{"compound": "(10-11) TcScC2 surface", "space_group": "R3m, #160", "method": "r²SCAN", "γ_surf [J m⁻²]": 2.22}
{"compound": "Al7Ni2Mn7", "space_group": "Pmmm, #47", "method": "r²SCAN", "formation energy from the elements [eV/atom]": -0.32}
{"compound": "NbSc22GdTe12Se24", "space_group": "Pm, #6", "method": "r²SCAN+rVV10", "K_0 [GPa]": 47}
{"compound": "Cu3BaGeO", "space_group": "I4/mmm, #139", "method": "r²SCAN+rVV10", "formation energy from the elements [eV/atom]": -0.87}
{"compound": "CrGaSe3", "space_group": "P31c, #159", "method": "r²SCAN+rVV10", "D_calc [g/cm3]": 5.15, "signed distance to the hull of all other phases (positive above) [meV per atom]": 32, "cohesive energy E_c [eV/atom]": 3.73}
{"compound": "Cd3S3HCl", "space_group": "P2_1/m, #11", "method": "r²SCAN+rVV10", "D_calc [g/cm3]": 4.18, "signed distance to the hull of all other phases (positive above) [meV per atom]": 38, "cohesive energy E_c [eV/atom]": 2.86}
{"compound": "Pb6YTe7", "space_group": "R-3", "system": "(10-11) surface", "method": "r²SCAN+rVV10", "γ_surf [J m⁻²]": 0.32}
{"compound": "(001) Os3Pr2 surface", "space_group": "Immm, #71", "method": "RPBE", "DFT (RPBE) adsorption energy for N* [eV]": -0.64}
{"compound": "(100) BiCaO2Cl surface", "space_group": "P2_1/m, #11", "method": "r²SCAN+rVV10", "E_vac − E_VBM [eV]": 6.37}
{"compound": "CuMg4O5", "space_group": "C2/m", "system": "(30-1) surface", "method": "r²SCAN+U", "E_vac − E_VBM [eV]": 4.79}
{"compound": "SnAg2F8", "space_group": "C2/m, #12", "method": "HSE06", "computed E_gap [eV]": 2.59}
{"compound": "Ag2CdSn3Se2S6", "space_group": "R-3m", "system": "(12-32) surface", "method": "r²SCAN+rVV10", "γ_surf [J m⁻²]": 0.61}
{"compound": "W8AlY7O32", "space_group": "Fmm2, #42", "method": "r²SCAN+U", "shear modulus [GPa]": 72, "Young's modulus E [GPa]": 187}
{"compound": "Sn3GaI3Br2Cl4", "space_group": "P-3, #147", "method": "HSE06+D3", "formation energy from the elements [eV/atom]": -0.85}
{"compound": "Ti3C", "space_group": "P-6m2", "method": "PBEsol", "formation energy from the elements [eV/atom]": -0.48}
{"compound": "TiMnBa2O6", "space_group": "R3m, #160", "system": "neutral point defect V(O), O-rich limit", "method": "r²SCAN", "formation energy E_f [eV]": 3.22}
{"compound": "Ta4Hf3ScBa8O24", "space_group": "Pm-3m, #221", "system": "compare: mixture", "method": "PBEsol against the same mixture relaxed again", "E(compound) − E(competing-phase mixture) in PBEsol [meV per atom]": 7}
{"compound": "Sc3YRb4S8", "space_group": "R-3m, #166", "method": "the study of doping limits (r²SCAN, against HSE06's band edges)", "p-type Fermi level limit above E_v [eV]": -0.04, "CBM energy minus n-type Fermi-level pinning energy [eV]": -0.45}
{"compound": "hcp Zn", "space_group": "P63/mmc", "system": "(0001) surface", "method": "r²SCAN", "γ_surf [J m⁻²]": 0.39, "experiment": "surface energy = 0.4 J/m² (single crystal, (0001) face, 298 K, approximate value, cleavage)"}
{"compound": "Bi7InS12", "space_group": "Pm", "method": "r²SCAN+rVV10", "shear modulus [GPa]": 15, "Young's modulus E [GPa]": 39}
{"compound": "Ba5Ta2O10", "space_group": "Ama2", "method": "r²SCAN", "K_0 [GPa]": 74}
{"compound": "Bi3Pt3Ba8", "space_group": "R3, #146", "method": "r²SCAN+rVV10", "D_calc [g/cm3]": 7.41, "signed distance to the hull of all other phases (positive above) [meV per atom]": 94, "cohesive energy E_c [eV/atom]": 4.06, "total density of states (TDOS) at E_F [per eV per atom]": 0.62}
{"compound": "Sb2O3", "space_group": "Cmcm", "method": "r²SCAN", "computed E_gap [eV]": 3.21, "experiment": "Sb2O3 (phase not stated): band gap = 4.2 eV"}
{"compound": "Ga2ZnGeP4", "space_group": "I-42m, #121", "method": "a fit to the RPA's screening (on r²SCAN's bands)", "range-separation parameter μ [Å⁻¹]": 1.24}